The (010) surface plane of GeSiSn [Cm] (H-terminated 8.4 Å slab) was studied in PBEsol, where its electron affinity equals 3.54 eV.

The (001) surface plane of α-cristobalite O$_{2}$Si [P4$_{1}$2$_{1}$2] (7.0 Å thick film) was studied in HSE06@PBE, where its electron affinity equals 3.97 eV. Measurements on O2Si (amorphous) find an electron affinity of 0.9 eV (300 K, approximate).